Calculated properties

Cd6MnO8 (Fm-3m, No. 225) by PBE+U => a-axis lattice constant 9.413 angstrom
FeSb2 (Pnnm, No. 58), (010)-plane biaxial strain: -1.5% by PBEsol => elastic strain energy 7.804 meV atom⁻¹, average in-plane stress (tensile positive) -4.487 GPa
ZrPCl (P3m1, No. 156), (0001)-plane biaxial strain: -1.2% by r2SCAN+rVV10 => mean atomic volume 23.5 Å^3/atom
GeO2 (C2221, No. 20), (001) in-plane biaxial strain of +2%, no out-of-plane cell relaxation by PBEsol => mean distance to the closest neighbouring atom 1.740 angstrom, shortest O–neighbor distance in the first coordination shell 1.727 angstrom, maximum first-shell bond length around oxygen 1.756 angstrom